First-principles data

InSbS2 (C2/m); r2SCAN meta-GGA; mean distance from the Sb site to its 2 nearest neighbours 2.719 Å